Calculated properties

HfVS2Se2 in Cm, neutral Se vacancy (next to 1 Hf and 2 V), 36-atom cell, from the pure elements by r²SCAN+D3(BJ) -> defect formation enthalpy ΔHf 0.7 eV
Ge3Si7 in I-4m2, neutral Si vacancy (site 1 of 4), 50-atom cell, Si-rich by PET-OMat-S (machine-learned potential) -> defect formation enthalpy ΔHf 3.6 eV
MnFe₂PtNi₂ in P4mm, #99 by GGA-PBEsol (remark: not the ground state) -> formation enthalpy 0.0 eV atom⁻¹
Ga6P5Sb in Cm, Cd substituting for Ga (site 1 of 4), 1 in 18 by TM (remark: doubtful: it includes the strain energy of another functional's geometry) -> substitution energy E_sub 1.2 eV
Cs2MgCl4 in I4/mmm, (100) surface, 7.6 Å film by N12-SX (remark: doubtful: it includes the strain energy of another functional's geometry) -> surface energy σ 0.2 J/m²
TiPt₅(1 0 0) surface in Cmmm, #65, 5.8 Å film by PET-MAD-S 1.6 (machine-learned potential) -> surface energy σ 2.4 J/m²
TaNi₃ in R3̄m, #166 by r²SCAN+rVV10 -> density of electronic states g(E) within roughly 0.4 eV on either side of the Fermi level 0.597 states/eV per atom
SrMgZn₂(112̄0) surface in R3̄m, #166, 4.6 Å film by r²SCAN (remark: doubtful: it includes the strain energy of another functional's geometry) -> surface energy σ 0.7 J/m²
Al₃B₂As₅ in I4̄m2, #119, v_B× center, 50-atom cell, from the pure elements by LDA (remark: doubtful: it includes the strain energy of another functional's geometry) -> defect formation enthalpy ΔHf 1.3 eV
Ca₅MgS₆(0 1 0) surface in C2/m, #12, 17.7 Å film by r²SCAN+D4 -> ionization potential 4.5 eV
Cd₄HgS₄Se in P1, #1, Bi_S center (site 4 of 4), 1 in 12 by optPBE-vdW (remark: doubtful: it includes the strain energy of another functional's geometry) -> substitution energy E_sub 2.3 eV
BaMg₂As₂(1 0 0) surface in I4/mmm, #139, 12.9 Å film by GGA-PBEsol -> surface energy σ 0.9 J/m²
InAl₅N₅P in Cm, #8, Liᵢ× center, 36-atom cell by r²SCAN+D3(BJ) -> calculated largest spacing between adjacent energy levels near the Fermi level 0.465 eV, calculated energy gap between occupied and unoccupied states 0.000 eV
Fe₄Co₃(0001) surface in R3̄m, #166, 11.3 Å film by r²SCAN -> surface energy σ 2.6 J/m²
Sr₂GeNAs(0 1 0) surface in P2₁/m, #11, 7.9 Å film by PET-MAD-S 1.6 (machine-learned potential) -> surface energy σ 0.6 J/m²
Ta₃B₄ in Immm, #71, Nb_Ta center (12-fold site), 1 in 15 by r²SCAN+D3(BJ) -> density of electronic states g(E) within roughly 0.4 eV on either side of the Fermi level 0.257 states/eV per atom